{"formula": "InGaZnO4 (amorphous, low density, 5.53 g/cm³)", "case": "O atom (bonded to 4 In at 2.20 to 2.23 Å), quenched structure 5, no defects", "xc": "r²SCAN with semicore states", "remark": "such values missed their lab check; a learned potential made the glass", "C_Q(¹⁷O) [MHz]": -1.67}
{"formula": "gallium zinc oxide (amorphous, 1 Ga per 5 Zn)", "case": "O atom (bonded to 4 Zn; 3.24 Å from the defect) at interstitial H (charge -1; as a hydroxyl; nearest metals Zn at 2.5 Å, Zn at 2.5 Å, Zn at 2.6 Å, Zn at 2.6 Å and Zn at 3.1 Å)", "xc": "LAK on r²SCAN geometries", "remark": "such values missed their lab check; a learned potential made the glass; metals trap two of the electrons, and in HSE06 such forms are almost never as stable as charge +1; includes a lasting rearrangement of the glass", "C_Q(¹⁷O) [MHz]": 1.63}
{"formula": "amorphous InGaZnO_x (In/Ga/Zn molar ratio 1/1/4)", "case": "O atom (bonded to 4 Zn at 1.94 to 2.00 Å), quenched structure 1, no defects", "xc": "r²SCAN with semicore states", "remark": "such values missed their lab check; a learned potential made the glass", "C_Q(¹⁷O) [MHz]": -1.71}
{"formula": "amorphous In-Ga-Zn oxide (In:Ga:Zn = 4:2:3)", "case": "O atom (bonded to 2 Ga and 1 Zn; 3.70 Å from the defect) at interstitial H (charge -1; as a hydroxyl; nearest metals Zn at 2.3 Å, Ga at 2.5 Å, Zn at 2.6 Å, In at 2.8 Å and Zn at 2.9 Å)", "xc": "r²SCAN", "remark": "such values missed their lab check; a learned potential made the glass; it may ionize in a larger cell; metals trap two of the electrons, and in HSE06 such forms are almost never as stable as charge +1; includes a lasting rearrangement of the glass", "C_Q(¹⁷O) [MHz]": 4.99, "ηQ": 0.85}
{"formula": "gallium zinc oxide (amorphous, 2 Ga per 1 Zn)", "case": "O atom (bonded to 2 Ga and 1 Zn; 3.88 Å from the defect) at interstitial H (charge +1; as a hydroxyl; nearest metals Ga at 2.4 Å, Ga at 2.5 Å, Zn at 2.8 Å, Zn at 2.9 Å and Zn at 3.3 Å)", "xc": "HSE06 on r²SCAN geometries", "remark": "such values missed their lab check; a learned potential made the glass; includes a lasting rearrangement of the glass", "C_Q(¹⁷O) [MHz]": 5.73}
{"formula": "amorphous InGaZnO_x (In/Ga/Zn molar ratio 2/2/1)", "case": "O atom (bonded to 1 In, 1 Ga and 1 Zn at 1.84 to 2.14 Å), quenched structure 2, no defects", "xc": "LAK on r²SCAN geometries", "remark": "such values missed their lab check; a learned potential made the glass", "C_Q(¹⁷O) [MHz]": 4.34}
{"formula": "amorphous InGaZnO_x (In/Ga/Zn molar ratio 1/1/2)", "case": "O atom (bonded to 1 In, 1 Ga and 3 Zn; to 1 Ga and 3 Zn without the defect; 3.08 Å from the defect) at an O vacancy (charge +2; the missing O was bonded to 2 Ga and 1 Zn; nearest metals Ga at 1.7 Å, Zn at 1.9 Å, Ga at 1.9 Å, Zn at 3.3 Å and In at 3.3 Å)", "xc": "r²SCAN", "remark": "such values missed their lab check; a learned potential made the glass; the structure isn't a minimum in HSE06; includes a lasting rearrangement of the glass", "C_Q(¹⁷O) [MHz]": 1.76, "ηQ": 0.34}
{"formula": "amorphous InGaZnO_x (In/Ga/Zn molar ratio 1/4/1)", "case": "O atom (bonded to 1 In, 2 Ga and 1 Zn; 2.69 Å from the defect) at interstitial H (charge -1; as H on metal; nearest metals Zn at 1.6 Å, Ga at 1.8 Å, Ga at 2.7 Å, Ga at 3.4 Å and Ga at 3.4 Å)", "xc": "HSE06 on r²SCAN geometries", "remark": "such values missed their lab check; a learned potential made the glass; usually not the lowest form at this charge; the sign means little, as η is near 1", "C_Q(¹⁷O) [MHz]": 4.33}
{"formula": "indium gallium oxide (amorphous, 1 In per 1 Ga)", "case": "O atom (bonded to 3 In and 1 Ga; 3.13 Å from the defect) at interstitial H (charge -1; as H on metal; nearest metals In at 1.8 Å, Ga at 2.1 Å, In at 2.3 Å, Ga at 3.3 Å and In at 3.4 Å)", "xc": "HSE06 on r²SCAN geometries", "remark": "such values missed their lab check; a learned potential made the glass; usually not the lowest form at this charge", "C_Q(¹⁷O) [MHz]": -2.85}
{"formula": "amorphous InGaZnO_x (In/Ga/Zn molar ratio 2/1/2)", "case": "O atom (bonded to 1 In, 2 Ga and 1 Zn; 3.33 Å from the defect) at an O vacancy holding one H (charge -1; as H on metal; the missing O was bonded to 2 In, 1 Ga and 1 Zn; nearest metals Zn at 1.9 Å, In at 2.0 Å, In at 2.5 Å, Ga at 2.6 Å and Zn at 3.2 Å)", "xc": "HSE06 on r²SCAN geometries", "remark": "such values missed their lab check; a learned potential made the glass; metals trap two of the electrons, and in HSE06 such forms are almost never as stable as charge +1", "C_Q(¹⁷O) [MHz]": -3.72}
{"formula": "amorphous InGaZnO_x (In/Ga/Zn molar ratio 2/1/1)", "case": "O atom (bonded to 2 In, 1 Ga and 1 Zn at 1.88 to 2.17 Å), quenched structure 1, no defects", "xc": "r²SCAN", "remark": "such values missed their lab check; a learned potential made the glass", "C_Q(¹⁷O) [MHz]": -3.56, "ηQ": 0.56}
{"formula": "indium gallium oxide (amorphous, 1 In per 2 Ga)", "case": "O atom (bonded to 3 Ga; 3.02 Å from the defect) at an O vacancy holding one H (charge +1; as H on metal; the missing O was bonded to 1 In and 2 Ga; nearest metals Ga at 1.9 Å, Ga at 2.0 Å, In at 2.3 Å, In at 3.3 Å and Ga at 3.5 Å)", "xc": "r²SCAN", "remark": "such values missed their lab check; a learned potential made the glass", "C_Q(¹⁷O) [MHz]": 6.32, "ηQ": 0.20}
{"formula": "amorphous InGaZnO_x (In/Ga/Zn molar ratio 1/2/1)", "case": "O atom (bonded to 1 In, 1 Ga and 1 Zn; 2.90 Å from the defect) at an O vacancy (charge 0; the missing O was bonded to 1 In, 2 Ga and 1 Zn; nearest metals Ga at 1.6 Å, In at 1.6 Å, Zn at 1.9 Å, Ga at 3.2 Å and Ga at 3.2 Å)", "xc": "LAK on r²SCAN geometries", "remark": "such values missed their lab check; a learned potential made the glass; includes a lasting rearrangement of the glass", "C_Q(¹⁷O) [MHz]": 4.68}
{"formula": "amorphous InGaZnO_x (In/Ga/Zn molar ratio 3/1/1)", "case": "O atom (bonded to 2 In, 1 Ga and 1 Zn; 2.85 Å from the defect) (the lower in coupling of 2 such) at an O vacancy holding one H (charge -1; as H on metal; the missing O was bonded to 3 In; nearest metals In at 1.8 Å, In at 1.9 Å, In at 2.1 Å, Ga at 3.5 Å and In at 3.7 Å)", "xc": "LAK on r²SCAN geometries", "remark": "such values missed their lab check; a learned potential made the glass; it may ionize in a larger cell; metals trap two of the electrons, and in HSE06 such forms are almost never as stable as charge +1", "C_Q(¹⁷O) [MHz]": -2.07}
{"formula": "amorphous Ga2O3 (a-Ga2O3)", "case": "O atom (bonded to 3 Ga; 3.54 Å from the defect) at interstitial H (charge -1; as H on metal; nearest metals Ga at 1.6 Å, Ga at 1.7 Å, Ga at 2.5 Å, Ga at 2.6 Å and Ga at 3.2 Å)", "xc": "HSE06 on r²SCAN geometries", "remark": "such values missed their lab check; a learned potential made the glass; usually not the lowest form at this charge", "C_Q(¹⁷O) [MHz]": 5.43}
{"formula": "gallium zinc oxide (amorphous, 5 Ga per 1 Zn)", "case": "O atom (bonded to 2 Ga and 1 Zn; 3.78 Å from the defect) at interstitial H (charge -1; as a hydroxyl; nearest metals Zn at 2.4 Å, Ga at 2.4 Å, Ga at 2.9 Å, Ga at 3.1 Å and Ga at 3.6 Å)", "xc": "HSE06 on r²SCAN geometries", "remark": "such values missed their lab check; a learned potential made the glass; metals trap two of the electrons, and in HSE06 such forms are almost never as stable as charge +1; includes a lasting rearrangement of the glass; the sign means little, as η is near 1", "C_Q(¹⁷O) [MHz]": 5.19}
{"formula": "amorphous In-Zn oxide (In:Zn = 1:3)", "case": "O atom (bonded to 2 In and 2 Zn at 1.89 to 2.26 Å), defect-free, quenched sample 3", "xc": "HSE06 on r²SCAN geometries", "remark": "such values missed their lab check; a learned potential made the glass", "C_Q(¹⁷O) [MHz]": 2.36}
{"formula": "amorphous InGaZnO_x (In/Ga/Zn molar ratio 1/3/2)", "case": "O atom (bonded to 1 Ga and 2 Zn; 3.27 Å from the defect) at interstitial H (charge -1; as H on metal; nearest metals Zn at 1.6 Å, In at 2.1 Å, Ga at 2.4 Å, Ga at 3.1 Å and Ga at 3.2 Å)", "xc": "LAK on r²SCAN geometries", "remark": "such values missed their lab check; a learned potential made the glass; usually not the lowest form at this charge; includes a lasting rearrangement of the glass", "C_Q(¹⁷O) [MHz]": 4.10}
{"formula": "amorphous In-Ga-Zn oxide (In:Ga:Zn = 1:3:6)", "case": "O atom (bonded to 1 In, 1 Ga and 2 Zn; 2.89 Å from the defect) at an O vacancy holding two H (charge +2; as one H on metal and a hydroxyl; the missing O was bonded to 1 Ga and 3 Zn; nearest metals Ga at 1.8 Å, Zn at 2.1 Å, Zn at 2.3 Å, Zn at 2.8 Å and Zn at 3.3 Å)", "xc": "HSE06 on r²SCAN geometries", "remark": "such values missed their lab check; a learned potential made the glass; the structure isn't a minimum in HSE06", "C_Q(¹⁷O) [MHz]": 3.03}
{"formula": "amorphous InGaZnO_x (In/Ga/Zn molar ratio 4/1/1)", "case": "O atom (bonded to 3 In and 1 Zn; 2.58 Å from the defect) at an O vacancy holding one H (charge -1; as H on metal; the missing O was bonded to 3 In and 1 Zn; nearest metals Zn at 1.6 Å, In at 2.1 Å, In at 2.2 Å, In at 3.6 Å and In at 3.7 Å)", "xc": "LAK on r²SCAN geometries", "remark": "such values missed their lab check; a learned potential made the glass; it may ionize in a larger cell; metals trap two of the electrons, and in HSE06 such forms are almost never as stable as charge +1; includes a lasting rearrangement of the glass", "C_Q(¹⁷O) [MHz]": 2.88}
{"formula": "indium gallium oxide (amorphous, 1 In per 5 Ga)", "case": "O atom (bonded to 1 In and 2 Ga; 2.68 Å from the defect) at an O vacancy holding one H (charge +1; as H on metal; the missing O was bonded to 3 Ga; nearest metals Ga at 1.8 Å, Ga at 2.2 Å, Ga at 2.3 Å, Ga at 2.8 Å and Ga at 3.4 Å)", "xc": "r²SCAN", "remark": "such values missed their lab check; a learned potential made the glass", "C_Q(¹⁷O) [MHz]": 5.49, "ηQ": 0.31}
{"formula": "amorphous In2O3", "case": "O atom (bonded to 4 In at 2.12 to 2.40 Å), defect-free, quenched sample 3", "xc": "HSE06 on r²SCAN geometries", "remark": "such values missed their lab check; a learned potential made the glass", "C_Q(¹⁷O) [MHz]": -2.69}
{"formula": "gallium zinc oxide (amorphous, 1 Ga per 2 Zn)", "case": "O atom (bonded to 2 Ga and 2 Zn; 3.18 Å from the defect) at an O vacancy holding two H (charge +2; as one H on metal and a hydroxyl; the missing O was bonded to 2 Ga and 1 Zn; nearest metals Ga at 1.8 Å, Ga at 1.9 Å, Zn at 2.3 Å, Zn at 2.7 Å and Zn at 3.6 Å)", "xc": "LAK on r²SCAN geometries", "remark": "such values missed their lab check; a learned potential made the glass", "C_Q(¹⁷O) [MHz]": -1.25}
{"formula": "indium zinc oxide (amorphous, 1 In per 1 Zn)", "case": "O atom (bonded to 2 In and 2 Zn; 3.30 Å from the defect) (the lower in coupling of 2 such) at interstitial H (charge -1; as a hydroxyl; nearest metals In at 2.3 Å, In at 2.7 Å, Zn at 2.8 Å, In at 2.8 Å and Zn at 3.0 Å)", "xc": "r²SCAN", "remark": "such values missed their lab check; a learned potential made the glass; it may ionize in a larger cell; metals trap two of the electrons, and in HSE06 such forms are almost never as stable as charge +1; includes a lasting rearrangement of the glass", "C_Q(¹⁷O) [MHz]": -1.62, "ηQ": 0.74}